- gaseous SbH2Cl, name: chlorodihydridoantimony: ωB97X-D3(BJ) q_Hirshfeld(Sb) 0.30 e, per-atom H Hirshfeld charge -0.05 e, q_Hirshfeld(Cl) -0.20 e